r2SCAN with HSE06 band edges gives F on Se's site in CaGa2Se4 (space group Fddd) (site 32h at 0.0 0.09 0.25, in the growth that favours it most) a formation energy with the Fermi level at midgap of 1.83 eV.
HSE06 predicts that lead incorporated on the bismuth sublattice in Bi3(TeO6)(BO3) (space group P63, no. 173) has a (+1/−1) charge transition level above the VBM of 1.07 eV and a (+1/−1) charge transition level below the CBM of 2.96 eV.
HSE06 gives Sm2(CN2)3(100) (space group C2/m, no. 12) (N-terminated, with C beneath, from the bulk band edges) (remark: 4f levels left out) a conduction band minimum below the vacuum level of 2.7 eV.
r2SCAN+rVV10 with HSE06 band edges gives a copper vacancy in Cu2CdGeTe2Se2 (space group C2, no. 5) a (0/−1) charge transition level above the VBM of 0.04 eV and a (0/−1) charge transition level below the CBM of 0.75 eV.
r²SCAN gives GdTa3O9(100) (space group C2/m, no. 12) (terminated by 2 Ta, with O beneath) a tensile surface stress τ averaged over in-plane directions of 0.3 N/m.
HSE06 predicts that an oxygen self-interstitial in germanium monoxide (space group Pca21, no. 29) (remark: further charges may be stable) has a (0/−2) charge transition level above the VBM of 1.49 eV and a (0/−2) charge transition level below the CBM of 1.22 eV.
r2SCAN with HSE06 band edges predicts that Mg on Y's site in YScO3 (space group Pnma) has a no. of unpaired e⁻ (charge +1) of 0.00, a no. of unpaired e⁻ (charge 0) of 1 and a no. of unpaired e⁻ (charge -1) of 0.00.
r2SCAN+U predicts that Ba3MnSb2O9(110) (space group C2/c, no. 15) (terminated by a half-occupied layer of Ba2Mn2, with O beneath) has a surface energy σ of 0.9 J m-2.
r2SCAN+rVV10 predicts that Ba2La2Se5(201) (space group Cmce, no. 64) (La-terminated, with BaSe2 beneath) has a tensile surface stress τ averaged over in-plane directions of 0.2 N/m.
r2SCAN+rVV10 with HSE06 band edges predicts that chlorine incorporated on the oxygen sublattice in LiTlHPO3 (space group C2, no. 5) (Wyckoff 4c, x = 0.15, y = 0.56, z = 0.59, at equilibrium with the competing phases the host would decompose into) has a defect formation energy at the valence band maximum (q = +1) of -0.65 eV, a defect formation energy at the valence band maximum (q = 0) of 2.81 eV and a defect formation energy at the valence band maximum (q = -1) of 5.77 eV.
r2SCAN+U+rVV10 gives Ni(PF6)2 (space group P-1, no. 2) a theoretical bandgap in the monolayer limit of 5.13 eV and a theoretical lowest spin-allowed direct gap of the isolated layer of 5.13 eV.
HSE06 predicts that Si on Sb's site next to a vacancy of Sb in zinc-blende GaSb (space group F-43m) (remark: Si_Sb–v_Sb(-2) can rearrange into a lower defect; the host may rearrange around Si_Sb–v_Sb(-2); Si_Sb–v_Sb can rearrange into a lower defect) has a (0/−2) charge transition level above the VBM of 0.59 eV and a (0/−2) charge transition level below the CBM of 0.17 eV.
r2SCAN+rVV10 with HSE06 band edges predicts that iron incorporated on the tungsten sublattice in tungsten disulfide (space group P-6m2, no. 187) (Wyck. 2h, x/a = 1/3, y/b = 2/3, z/c = 0.32) (remark: further charges may be stable) has a no. of unpaired e⁻ (charge +1) of 1 and a no. of unpaired e⁻ (charge -1) of 3.
r²SCAN predicts that MgCu2-type SrAl2(110) (terminated by a half-occupied layer of Al, with SrAl beneath) has a work function φ of 3.5 eV.
r²SCAN predicts that BaCoN3(11-1) (space group C2/m, no. 12) (N-terminated, with N and N beneath) has a surface energy σ of 0.3 J m-2.
RPA+ on HSE06's orbitals gives interstitial gold (Au_i) diffusion in ordered zinc-blende InGaAs2 (charge state +1) (remark: The program warned of gap_may_close) an activation energy for migration in the (0 0 1) plane of 0.43 eV.
r²SCAN predicts that Zn migration by the interstitial mechanism in SnO (space group P4/nmm) (tetragonal, charge +2) has a (0 0 1) in-plane migration barrier of 0.65 eV and an upper limit on E_mig for 3D diffusion of 1.34 eV.
HSE06 predicts that rubidium perrhenate(101) (space group I41/a, no. 88) (O-terminated, with O, Re and O beneath, from the bulk band edges) has a conduction band minimum below the vacuum level of 4.0 eV.
r2SCAN+rVV10 with HSE06 band edges gives an oxygen vacancy in C6H3Cl2OTl (space group P21/c, no. 14) an E_ZPL (hole capture, initial charge -1) of 3.30 eV, a lattice relaxation energy for hole capture by the -1 charge state of 0.55 eV, a mean phonon energy ħω for hole capture at q = -1 of 39 meV, a classical activation barrier to radiationless hole capture at a centre of charge -1 of 3.48 eV, a vertical emission energy for radiative hole capture by the -1 state of 2.76 eV and a PL band width W(300 K) for hole capture by the -1 state of 0.43 eV.
r2SCAN+rVV10 predicts that Bi4As3S(100) (space group Pm, no. 6) (As-terminated, with S beneath and, on the other side, terminated by 2 Bi, with 2 As beneath) has an averaged surface energy E_surf of 0.41 J m-2 and an average isotropic surface stress (positive = tensile) of 1.6 N/m.
HSE06 predicts that interstitial hydrogen in Ca4P6O19 (space group P-1, no. 2) has a (+1/−1) charge transition level above the VBM of 4.41 eV and a (+1/−1) charge transition level below the CBM of 3.02 eV.
r2SCAN with HSE06 band edges predicts that Co on Sr's site in Sr2(CN2)Cl2 (space group C2/m) (in the growth that favours it most) (remark: further charges may be stable) has a formation energy with the Fermi level at midgap of 3.48 eV.
r2SCAN+rVV10 with HSE06 band edges gives a strontium vacancy in SrCa2Se3 (space group P-3m1, no. 164) a ZPL position for electron capture by a center of charge -1 of 2.15 eV, a reorganization energy for electron capture by the q = -1 defect of 0.46 eV, an average phonon energy for electron capture in charge state -1 of 23 meV, a lower bound on the HR factor for electron capture at charge -1 of 20.0, a classical NMP barrier (e⁻ capture, initial charge state -1) of 1.53 eV and a peak emission energy Eem for electron capture at charge -1 (if radiative) of 1.68 eV.
r2SCAN with HSE06 band edges gives chromium incorporated on the gallium sublattice in Y4Ga2O9 (space group P21/c, no. 14) (4e site at (0.45, 0.17, 0.12), most favorable growth conditions for the defect) a formation energy with the Fermi level at midgap of 0.54 eV.